According to r²SCAN-L, D019 Ti3In (-0.5% axial strain in the [1-100] direction) has an electronic DOS in a window of about ±0.2 eV centered on the Fermi energy of 0.942 states/eV per atom.
According to HISS, Cl6 Hf2 Li1 in P-31m (P = 0.5 GPa) has a volume of 21 Å^3/atom.
According to r²SCAN+D3(BJ), ordered ScSbS1.5Te1.5 in P2/m has a ρ of 4.980 g/cm^3, a ⟨d_NN⟩ of 2.679 angstrom, a lattice parameter a of 6.849 angstrom, a b-axis length of 3.937 angstrom, a c-axis lattice parameter of 10.14 angstrom and an angle between the a and c axes of the conventional cell of 98.04 °.
At the r²SCAN+D3(BJ)-ATM level, Al1 Ta5 W4 in P4/mmm shows an electronic DOS in a window of about ±0.2 eV centered on the Fermi energy of 0.483 states/eV per atom.
At the BLYP level, Ca1 In2 Pt4 Sn1 in R-3m shows an electronic DOS in a window of about ±0.2 eV centered on the Fermi energy of 0.380 states/eV per atom.
According to MACE-MPA-0 (machine-learned potential), Cd1 Pb1 Se2 in P4/mmm has a frequency of the lowest Γ-point optical mode (negative values denote imaginary frequencies) of -113.7 cm^-1.
At the PBEsol+D3 level, Hg5 Mg1 S2 Te4 in P3m1 (+2.4% equibiaxial strain in (0001)) shows a calculated VBM–CBM gap of 0.0 eV.
At the r2SCAN meta-GGA level, Fe3 Mn1 Ni3 Pt1 in Imm2 (-1% equibiaxial strain in (001)) shows a lattice parameter a of 3.672 angstrom, a b-axis length of 3.689 angstrom, a c-axis lattice parameter of 14.29 angstrom, a ρ of 10.19 g/cm^3, a ⟨d_NN⟩ of 2.528 angstrom and a smallest first-neighbour distance of iron of 2.499 angstrom.